crystal	space group	case	theory	remark	result
HfWO$_5$	I4mm	at 8 gigapascals	DFT-r2SCAN	-	calculated minimum direct energy gap 2.118 eV
Co$_2$NiCu	Pmm2	(001) plane strained biaxially by -3.6%	DFT-r2SCAN	-	total magnetic moment per atom 1.06 μB/atom
ordered Ga$_{0.5}$Al$_{0.5}$P$_{0.25}$As$_{0.75}$	P$\bar{4}$m2	-	DFT-PBEsol	doubtful	static relative permittivity 13.0
Mg$_3$Si$_2$GeAs$_6$	P31m	-	MACE-MPA-0 (machine-learned potential)	-	bulk modulus B$_0$ 43 GPa
InSbTe$_3$	Cm	-	vdW-DF-cx	doubtful: it includes the strain energy of another functional's geometry	total-energy difference E − E(ordered P$\bar{1}$) 3.024 meV per atom
alpha-NaS	P$\bar{6}$2m	uniaxial [11$\bar{2}$0] strain of +3%	DFT-PBE	-	directional harmonic mean hole mass ⟨1/m$_h$*⟩⁻¹ 1.011 m_0
luzonite-type In$_{0.25}$Ga$_{0.75}$As	-	(001) plane strained biaxially by -2.4%	PET-OMAD-S+D3(BJ) (machine-learned potential)	-	strain-induced change in total energy 7.849 meV per atom; ⟨σ$_∥$⟩ (tension positive) -2.327 GPa
Ta$_3$Mo$_3$N$_4$	P4mm	uniaxial [110] strain of +1%	SevenNet-0 (machine-learned potential)	-	V/N 11.8 Å³ per atom
PdRh$_3$	Pm$\bar{3}$m	-	DFT-PBE	-	V/N 14.4 Å³ per atom
ordered Hg$_{0.5}$Zn$_{0.5}$Se$_{0.25}$Te$_{0.75}$	R3m	same cell size and shape as Cd$_2$Zn$_2$SeTe$_3$	DFT-r2SCAN	-	calculated VBM–CBM gap 0.00 eV
Ni3Cu4	I4/mmm	-	DFT-r2SCAN	doubtful: it includes the strain energy of another functional's geometry	E$_f$ 0.03 eV per atom
NbTi$_2$VO$_8$	Cm	-	PET-OMat-S+D3(BJ) (machine-learned potential)	-	lowest Γ-point phonon frequency excluding acoustic modes (imaginary reported as negative) 106.2 cm-1
CuAl5	P4/mmm	-	MACE-MPA-0 (machine-learned potential)	-	V/N 15.5 Å³ per atom
TiSiC$_2$	P3m1	(0001) plane strained biaxially by +1.2%	PET-OMAD-S+D3(BJ) (machine-learned potential)	-	strain-induced change in total energy 3.653 meV per atom; ⟨σ$_∥$⟩ (tension positive) 4.187 GPa
Pb$_2$Bi$_2$Se$_5$	P$\bar{3}$m1	+2% biaxial (0001) strain at constant perpendicular cell length	LDA (VWN)	-	calculated minimum direct energy gap 0.327 eV
ordered AlSe$_{0.5}$S$_{0.5}$	Pmn2$_1$	uniaxial [001] strain of -0.5%	GW (G₀W₀@PBE)	-	calculated VBM–CBM gap 2.64 eV
Er$_4$NiBiSb$_8$	C2/m	-	DFT-PBE	-	lattice parameter a 23.69 Å; unit-cell parameter b 4.106 Å; c-axis lattice parameter 15.34 Å; lattice angle β of the conventional cell 98.80 degrees
NiSi2	Fm-3m	-1% uniaxial strain along [110]	PET-MAD-S 1.6 (machine-learned potential)	without LO-TO splitting	highest phonon wavenumber at q = 0 (without LO–TO splitting) 342 cm-1
ordered PbS$_{0.5}$Se$_{0.5}$	R$\bar{3}$m	-	PET-OMAD-S (machine-learned potential)	-	lowest Γ-point phonon frequency excluding acoustic modes (imaginary reported as negative) 51.09 cm-1
SrTaNb$_2$O$_6$	Amm2	-	MACE-MPA-0 (machine-learned potential)	-	V/N 13.2 Å³ per atom
TiCo$_3$	I4/mmm	-	DFT-PBEsol	doubtful: it includes the strain energy of another functional's geometry	E$_f$ -0.20 eV per atom
Ni$_3$Ag$_3$Sn$_2$	Pmm2	(010) plane strained biaxially by +1%	DFT-PBEsol	-	calculated VBM–CBM gap 0.00 eV
Ga5AlN6	Cm	-	AM05	-	calculated VBM–CBM gap 2.22 eV
Ba$_3$CdV$_2$O$_9$	P$\bar{3}$m1	-	DFT-PBE	doubtful	directional harmonic mean hole mass ⟨1/m$_h$*⟩⁻¹ 1.083 m_0